With rev-vdW-DF2, we obtain for the (110) surface plane of Cs2TaBr6 (Fm-3m, No. 225) (thickness t = 3.8 Å) a work function Φ of 3.7 eV. With r²SCAN+rVV10, we obtain for the (10-10) surface plane of MoNi5 (P-62m, No. 189) (thickness t = 11.3 Å) an average DOS within approximately ±0.2 eV of the Fermi level of 1.125 states/eV per atom. With PET-OMAD-S (machine-learned potential), we obtain for neutral antisite Ga on the Sc sublattice in ScRuGa (P-62m, No. 189) (relative to the pure elements, supercell of 27 atoms) an E_form of 1.5 eV. With r²SCAN+SOC, we obtain for the (110) surface plane of Ti5Ru4Rh (P4/mmm, No. 123) (thickness t = 8.6 Å) (remark: doubtful: it includes the strain energy of another functional's geometry) a surface energy σ of 2.6 J m-2. Calculations on Co8Al (I4/mmm, No. 139) with DFT (PBEsol) yield a lowest zone-center optical phonon frequency (negative if imaginary) of 169.3 cm^-1. With DFT (PBEsol), we obtain for Ta2V (P4/mmm, No. 123) an average DOS within approximately ±0.4 eV of the Fermi level of 1.458 states/eV per atom, a G_VRH of 57.87 GPa, a VRH Young's modulus of 158.5 GPa, a C11 of 287.5 GPa, a C12 of 158.6 GPa and a C13 of 160.0 GPa. Calculations on a neutral vacant Sc site (site 1 of 3) in Sc5CuZn4 (P4/mmm, No. 123) (relative to the pure elements, supercell of 40 atoms) with DFT (PBEsol) yield an E_form of 2.1 eV. With r²SCAN+rVV10, we obtain for the (11-20) surface plane of MgNi4P2 (R-3m, No. 166) (thickness t = 5.6 Å) a work function Φ of 4.7 eV. With BLYP, we obtain for Hf2Ta3Nb2C7 (I4mm, No. 107) an average DOS within approximately ±0.4 eV of the Fermi level of 0.310 states/eV per atom. Calculations on a neutral vacant Pt site (4-fold site) in YPt2Ge2 (P4/nmm, No. 129) (30 atoms per supercell) with DFT (PBEsol) yield an average nearest-neighbor outward relaxation at the defect site of -0.226 Å and a maximum displacement of a host atom from its unrelaxed position of 0.229 Å. With DFT (PBEsol), we obtain for La4YSe5 (I4/mmm, No. 139) a cell volume per atom of 26 Å3/atom. Calculations on the (100) surface of CoAu2Zn5 (I4/mmm) (5.9 Å film) with DFT (LDA) yield a calculated energy band gap of 0.0 eV.